First-principles data

compound & space group & case & functional & result \\
\hline
intermetallic NbPt & #123 & in the NbRh lattice & HSE & density of states within about 0.2 eV of the Fermi level 0.539 states/eV per atom; mean Fermi velocity 7.093 10⁵ m/s \\
TaTiRu3Co3 & P4mm & - & r²SCAN & density of states within about 0.2 eV of the Fermi level 1.099 states/eV per atom \\
intermetallic Ca$_2$Pt$_3$Cu & #166 & - & optB86b-vdW & density of states within about 0.2 eV of the Fermi level 0.558 states/eV per atom \\
platinum palladium silicide (Pt$_3$PdSi$_2$) & #21 & - & r²SCAN & density of states within about 0.2 eV of the Fermi level 0.284 states/eV per atom; shear modulus (Hill average) 66.84 GPa; Young's modulus (Hill average) 181.6 GPa; Poisson's ratio (Hill average) 0.358; longitudinal speed of sound in a polycrystal 4.747 km/s; transverse speed of sound in a polycrystal 2.230 km/s \\
intermetallic NiAu$_2$Sn$_2$ & #187 & - & HSE12 & density of states within about 0.2 eV of the Fermi level 0.236 states/eV per atom \\
intermetallic CaMg$_2$Pd$_3$ & #123 & in the CaMg$_2$Ag$_3$ lattice & HSE & density of states within about 0.2 eV of the Fermi level 0.326 states/eV per atom \\
Sc2SbSe & P-6m2 & - & rSCAN & density of states within about 0.2 eV of the Fermi level 0.455 states/eV per atom; mean Fermi velocity 4.378 10⁵ m/s \\
ScZr2AgCu2Al3 & Amm2 & - & SCAN+rVV10 & density of states within about 0.2 eV of the Fermi level 0.482 states/eV per atom \\